DFT results

compound, case, functional, remark, initial-state Ga 1s binding-energy shift (relative to its element's mean in the defect-free film) [eV], initial-state Ga 1s binding-energy shift (relative to the same atom without the defect) [eV]
amorphous InGaZnO4 with a low mass density of 5.24 g cm⁻³, "Ga atom (bonded to 4 O; 3.50 Å from the defect) at an O vacancy (charge +2; the missing O was bonded to 1 In and 2 Ga; nearest metals Ga at 1.9 Å, Ga at 2.2 Å, In at 2.7 Å, Ga at 3.2 Å and Zn at 3.5 Å)", r2SCAN meta-GGA, "not checked against measurements; a learned potential made the glass; without the cell's charged background, about 0.2 eV higher per unit of positive charge; with the core hole its sign may differ", 0.54, 0.62
non-crystalline In–Ga–Zn oxide with [In]:[Ga]:[Zn] = 1:2:1, "Ga atom (bonded to 4 O; 3.73 Å from the defect) at interstitial H (charge -1; as H on metal; nearest metals Zn at 1.8 Å, In at 1.9 Å, Zn at 2.8 Å, Ga at 3.0 Å and Zn at 3.2 Å)", r2SCAN meta-GGA, "not checked against measurements; a learned potential made the glass; usually not the lowest form at this charge; includes a lasting rearrangement of the glass; without the cell's charged background, about 0.2 eV higher per unit of positive charge; with the core hole its sign may differ", -0.50, -0.30
non-crystalline In–Ga–Zn oxide with [In]:[Ga]:[Zn] = 2:1:1, "Ga atom (bonded to 5 O; 3.19 Å from the defect) at interstitial H (charge -1; as H on metal; nearest metals In at 1.9 Å, In at 2.0 Å, Ga at 3.2 Å, Ga at 3.3 Å and In at 3.3 Å)", r2SCAN meta-GGA, "not checked against measurements; a learned potential made the glass; usually not the lowest form at this charge; without the cell's charged background, about 0.2 eV higher per unit of positive charge; with the core hole its sign may differ", 0.00, 0.00
non-crystalline In–Ga–Zn oxide with [In]:[Ga]:[Zn] = 1:3:2, "Ga atom (bonded to 5 O; to 4 O without the defect; 3.58 Å from the defect) at an O vacancy (charge +2; the missing O was bonded to 2 In, 1 Ga and 1 Zn; nearest metals Ga at 2.1 Å, In at 2.3 Å, Zn at 2.5 Å, In at 2.7 Å and Ga at 3.6 Å)", r2SCAN meta-GGA, "not checked against measurements; a learned potential made the glass; includes a lasting rearrangement of the glass; without the cell's charged background, about 0.2 eV higher per unit of positive charge; with the core hole its sign may differ", 0.14, -0.20